Simulation summary

Within DFT (r2SCAN), Zr2CoRhBi2 (Pm, monoclinic) is found to have a b-axis hole effective mass of 0.50 mₑ, a hole mass 3° off the a-axis of 0.61 mₑ and an effective mass of holes at 3° to the ab-plane normal of 3.6 mₑ.